NaFe4Sb12 (space group Im-3) (+3% biaxial strain in the (001) plane) was studied in SevenNet-l3i5 (machine-learned potential), where its average volume per atom equals 23.9 A^3/atom.